{"compound": "tetragonal strontium titanium trioxide", "system": "chromium at the titanium position, N↑ − N↓ equivalent to 1 μB at q = +1 and 2 μB at q = 0", "method": "HISS + one-dimensional multiphonon theory with HSE06 coupling", "remark": "the carrier changes its orbital on the way; depends on the cell's size; may include a distortion of the host itself; from an extrapolated curve; such values missed their lab check badly, and real capture can be far faster", "hole capture cross section by direct multiphonon emission at room temperature for the defect in charge state 0 [cm²]": 3e-15}
{"compound": "interstitial H atom in the vicinity of the a-HfO2/a-SiO2 interface", "system": "amorphous HfO2 layer, 0.1 Å away from interface 1, bonded to 1 oxygen when the charge is +1 and to 1 silicon when it is -1", "method": "HISS", "remark": "one site in one model; a metastable level in HSE06; the H stays a proton, with its electrons on the stack's own atoms; the same calculation in HSE06 missed its lab check", "defect level (+1/0) above EV of a-HfO2 [eV]": 5.70}
{"compound": "the reaction Ru(chd)(CO)3* → Ru(cyclo[CH2CHCHCHCHCH])(CO)3* + H* on Ru(10-15) precovered with 11.8 H per nm²", "system": "1.69 nm² cell, chd: 1,3-cyclohexadiene", "method": "rev-vdW-DF2", "remark": "this method missed its lab check on clean surfaces' barriers; it binds differently on the clean surface", "ΔETS relative to the clean surface (gas-phase reference for both) [eV]": 1.50}
{"compound": "zirconium(III) nitride (ZrN)", "space_group": "Fm-3m", "system": "bromine trapped by the nitrogen vacancy, Br coordination: 6 Zr + 12 N, vacancy E_f included, Br ref.: HBr with H2 evolved, N ref.: pure element", "method": "r2SCAN meta-GGA", "remark": "not checked against measurements", "solution energy without ZPE correction [eV]": 6.95, "E_sol (with ZPE) [eV]": 6.97}
{"compound": "gaseous Mg(SiMe3)Cl⁻", "system": "doublet, anion of: chloro(trimethylsilyl)magnesium", "method": "ωB97X-D3(BJ)", "charge on the Mg atom from Hirshfeld population analysis (HPA) [e]": -0.04, "net Hirshfeld charge on the TMS ligand [e]": -0.46, "charge on the Cl atom from Hirshfeld population analysis (HPA) [e]": -0.50, "Hirshfeld spin population on the Mg atom": 0.79, "Hirshfeld spin population of the SiMe3 ligand": 0.16, "Hirshfeld spin population on the Cl atom": 0.04}
{"compound": "a-InGaZnO4 (6.9 OH/nm²)", "system": "band of the antisymmetric W-F stretch of F bonded to W (mixed with the W-O stretch of OH bonded to Ga and W; the lower in wavenumber of 2 such; one mode per cell) at the reacting site before the step O-WF5* + H2O → O-WF4(OH)* + HF (earlier: WF6 binds at O-H and loses F as HF), cell area 1.2 nm²", "method": "rev-vdW-DF2", "remark": "one small patch, and a learned potential made the glass", "⟨d⟩ of the stretching bonds [angstrom]": 1.923}
{"compound": "gas-phase dissociation NiF(iPr-amd) → Ni(iPr-amd) + F", "system": "iPr-amd: N,N'-diisopropylacetamidinato", "method": "r²SCAN-D4//ωB97X-D3(BJ)", "remark": "not checked against measurements", "bond dissociation energy at 0 K [eV]": 5.30}
{"compound": "cubic Y2O3", "space_group": "Ia-3", "system": "interstitial H next to interstitial H, charge +1, spin 1/2, about C1 symmetry, nucleus: H with 6 O at 2.33 to 2.59 Å and 4 Y at 2.40 to 2.46 Å, part of the defect and with the most spin", "method": "HSE06 hybrid DFT", "remark": "this charge is never the stable one", "¹H Fermi contact coupling [MHz]": 1097, "T(¹H) (A∥ = A_iso + 2T) [MHz]": 0.77, "spin density integrated over the atom's Voronoi cell [electrons]": 0.603, "s-orbital spin population in the atom's PAW sphere [electrons]": 0.293}
{"compound": "gaseous PhCN", "system": "name: benzonitrile", "method": "G0W0@ωB97X-D3(BJ)//ωB97X-D3(BJ)", "EB of occupied level 13 (numbered from the HOMO, degenerate levels grouped) [eV]": 18.7}
{"compound": "a free-standing (001) film of 6 cation layers cut from polar orthorhombic (Pca21) ZrO2", "system": "polar axis c, 1×2 cell, with 2 × (OH⁻ added on the positive face and H⁺ added on the negative face), doped with 2 La for Zr and 1 O vacancy per 53 Å² cell, dopants in the outermost cation layer at the polarization's positive face", "method": "r²SCAN+rVV10", "remark": "this method missed its lab check; the doped film is only metastable with the dopants in the middle; includes a rearrangement of a face with the dopants in the middle", "energy change on moving La from the middle of the film to the given site (negative if favorable) [eV per La]": -0.870}
{"compound": "acetic acid adsorbed on fluorinated hexagonal La2O3(0001), with 15.0 F per nm²", "system": "adsorbed without dissociation, 0.83/nm²", "method": "rev-vdW-DF2//r²SCAN+rVV10", "remark": "not checked against measurements; one of several forms of this termination; the surface is metastable, as it has a lower form", "energy of adsorption, negative when adsorption is favorable [eV]": -1.01}
{"compound": "Aurivillius-phase strontium bismuth tantalum oxide", "space_group": "Cmc21", "system": "manganese at the bismuth position", "method": "r2SCAN meta-GGA", "number of unpaired electrons in the +4 charge state": 0.0, "number of unpaired electrons in the +3 charge state": 1, "number of unpaired electrons in the +1 charge state": 3, "number of unpaired electrons in the 0 charge state": 4, "number of unpaired electrons in the -1 charge state": 5, "μ_Mn in the PAW sphere at defect charge state q = +3 [Bohr magnetons]": 0.97}
{"compound": "aluminium nitride (AlN)", "system": "sulfur at the nitrogen position neighboring zirconium at the aluminum position, charge 0, spin 1, about C3v symmetry, nucleus: Zr with 4 N at 2.12 to 2.46 Å and 1 S at 2.43 Å, part of the defect and with the most spin", "method": "HSE06 hybrid DFT", "remark": "hardly checked against measurements for such a metal; much of the isotropic part may be the PAW potential's error; the isotropic part is numerically unsure by about 3 MHz; the orbital term is left out, and may be large; the isotropic part lacks core polarization", "isotropic component of the ⁹¹Zr hyperfine tensor [MHz]": 69.1}
{"compound": "glassy Ga2O3", "system": "reaction Ga-O + HBr → Ga-Br + H-O of one molecule with one Ga-O bond, lowest value found among bonds of this type", "method": "rev-vdW-DF2 on r²SCAN+rVV10 geometries", "remark": "the same calculation in r2SCAN+rVV10 missed its lab check on reaction energies; a learned potential made the glass; the search is unsure in glasses with a metal; the attacked bond doesn't fully break", "energy change on reaction, starting from the free gas and the gas-free glass (negative when favoured) [eV]": -1.33}
{"compound": "gas-phase protolysis Hf(N(CH3)2)3Cp + HI → Hf(N(CH3)2)3I + CpH", "method": "ωB97M-V//ωB97X-D3(BJ)", "remark": "this method missed its lab check on transition metals' reaction enthalpies", "enthalpy change of the reaction at 298 K [kJ/mol]": -25.0, "reaction Gibbs energy ΔrG at 100 °C and 1 bar [kJ/mol]": -35.9, "reaction Gibbs energy ΔrG at 200 °C and 1 bar [kJ/mol]": -38.4, "reaction Gibbs energy ΔrG at 300 °C and 1 bar [kJ/mol]": -40.6, "reaction Gibbs energy ΔrG at 400 °C and 1 bar [kJ/mol]": -42.6}
{"compound": "sinoite (disilicon dinitride oxide)", "system": "interstitial palladium (Pd_i) diffusion, path: the lowest for long-range travel along one line, charge +1", "method": "r2SCAN meta-GGA", "remark": "a rival form or path lies close; not checked against measurements", "migration volume ΔVm = ∂Em/∂P [Å³]": 5.5}
{"compound": "tungsten silicide (WSi2)", "space_group": "I4/mmm", "system": "isolated [110] wire in vacuum, 2 nm in diameter,, 106-atom W36Si70 repeat unit", "method": "RPBE on rescaled r²SCAN geometries", "density of states at the Fermi level [states/(eV atom)]": 0.470}
{"compound": "corundum (aluminum(III) oxide)", "system": "cadmium at the aluminum position, charge +1, spin 1, about C3 symmetry, nucleus: Cd with 6 O at 2.04 to 2.15 Å, part of the defect, 2.15 Å from the atom with the most spin", "method": "DD-PBE0 on HSE06 geometries", "remark": "the isotropic part lacks core polarization", "¹¹¹Cd isotropic hyperfine coupling constant [MHz]": 543, "anisotropic ¹¹¹Cd hyperfine coupling constant b (A∥ = a + 2b) [MHz]": 4.35}
{"compound": "amorphous phase of In-Ga-Zn-O with 1:3:2 cation stoichiometry", "system": "O atom (bonded to 2 In and 1 Ga; 3.00 Å from the defect) at an O vacancy (charge +2; the missing O was bonded to 1 In and 2 Ga; nearest metals Ga at 2.4 Å, In at 2.5 Å, Ga at 2.5 Å, Zn at 2.9 Å and Zn at 3.3 Å)", "method": "r2SCAN meta-GGA", "remark": "not checked against measurements; a learned potential made the glass; without the cell's charged background, about 0.2 eV higher per unit of positive charge; with the core hole its sign may differ", "initial-state O 1s binding energy relative to the average for oxygen in the defect-free film [eV]": 0.07, "initial-state O 1s core-level binding energy shift relative to the same atom in the defect-free structure [eV]": 0.25}
{"compound": "an O vacancy holding one H in amorphous Ga-Sn-Zn oxide (Ga:Sn:Zn = 1:2:4)", "system": "mean over sites", "method": "r2SCAN meta-GGA", "remark": "a learned potential made the glass; not checked against measurements", "vacancy-filling energy per H relative to H2 gas, with charge 0 empty and +1 filled and the Fermi energy at the conduction-band minimum (negative if favorable) [eV]": -0.62, "vacancy-filling energy per H relative to H2 gas, with charge +2 empty and +1 filled and the Fermi energy at the conduction-band minimum (negative if favorable) [eV]": -0.69}
{"compound": "otherwise clean GaP(110) surface", "system": "reaction C2H5* + H* → C2H6(g) (recombinative desorption) at two top atoms that face each other across a trough (Ga-C2H5 and P-H), 1.25 nm² supercell", "method": "r²SCAN+rVV10", "remark": "charges from the smooth valence density", "net Bader charge of the reacting Ga at the TS [e]": 0.92, "net Bader charge of the reacting P at the TS [e]": -0.74, "net Bader charge of the reacting H at the TS [e]": 0.16, "net Bader charge of the reacting C at the TS [e]": -0.36}
{"compound": "COOH adsorbed on Ir(211) precovered with 12.8 F per nm²", "system": "1.09 nm² cell", "method": "rev-vdW-DF2", "Bader net charge Q_ads [e]": 0.04, "adsorption-induced work function shift Δφ [eV]": 0.07, "top harmonic vibrational frequency of the adsorbed species [cm-1]": 3023}
{"compound": "gaseous AlCl2(hmds)", "system": "name: (bis(trimethylsilyl)amido)dichloroaluminium", "method": "r²SCAN-D4//ωB97X-D3(BJ)", "remark": "not checked against measurements", "first adiabatic ionization energy [eV]": 8.18, "electron affinity E(optimized neutral) − E(optimized anion) [eV]": 0.96, "anion vertical electron detachment energy (VEDE) [eV]": 2.38}
{"compound": "clean Cu(111)", "system": "C atom (bonded to 3 H and C) of intact adsorbed HexSH, adsorbed at an areal density of 0.67/nm²", "method": "PBEsol ΔSCF on r²SCAN+rVV10 geometries", "remark": "its lab check passed, but had no case like this", "C 1s core-level binding energy relative to EF (calibrated against one experimental peak) [eV]": 284.34}